r²SCAN+rVV10 predicts that a substrate-free ZrO2 film with a thickness of 12 cation layers, cut parallel to the (101) plane of the polar Pca21 crystal (polar axis c, with 1 × (OH⁻ added on the positive face and H⁺ added on the negative face) per 37 Å² cell) (remark: not checked against measurements) has a mean nearest-neighbor cation–anion distance in cation layer 1 from the polarization's positive face of 2.085 angstrom, a mean nearest-neighbor cation–anion distance in cation layer 2 from the polarization's positive face of 2.175 angstrom, a mean nearest-neighbor cation–anion distance in cation layer 3 from the polarization's positive face of 2.160 angstrom, a mean nearest-neighbor cation–anion distance in cation layer 4 from the polarization's positive face of 2.150 angstrom, a mean nearest-neighbor cation–anion distance in cation layer 5 from the polarization's positive face of 2.149 angstrom and a mean nearest-neighbor cation–anion distance in cation layer 6 from the polarization's positive face of 2.148 angstrom. r²SCAN+rVV10 gives a free-standing (101) film of 5 cation layers cut from tetragonal (P42/nmc) HfO2 (indexed on a 3.6 × 3.6 × 5.2 Å cell, with 1 HCl taken up on each face per 45 Å² cell) (remark: not checked against measurements) a mean bond length in cation plane 1 from each surface, averaged over both sides of 2.140 angstrom, a mean bond length in cation plane 2 from each surface, averaged over both sides of 2.143 angstrom and a mean bond length in cation plane 3 from each surface, averaged over both sides of 2.146 angstrom. r²SCAN+rVV10 gives a free-standing (010) slab of monoclinic (P21/c) Hf0.5Zr0.5O2 with 6 cation layers (Hf and Zr in alternate planes, with 1 NH3 taken up on each face per 27 Å² cell) (remark: not checked against measurements; sensitive to the arrangement of H) a layer-averaged bond length for cation layer 1 (layer 1 at the face with the higher vacuum level) of 2.135 angstrom, a layer-averaged bond length for cation layer 2 (layer 1 at the face with the higher vacuum level) of 2.133 angstrom, a layer-averaged bond length for cation layer 3 (layer 1 at the face with the higher vacuum level) of 2.136 angstrom, a layer-averaged bond length for cation layer 4 (layer 1 at the face with the higher vacuum level) of 2.135 angstrom, a layer-averaged bond length for cation layer 5 (layer 1 at the face with the higher vacuum level) of 2.133 angstrom and a layer-averaged bond length for cation layer 6 (layer 1 at the face with the higher vacuum level) of 2.136 angstrom.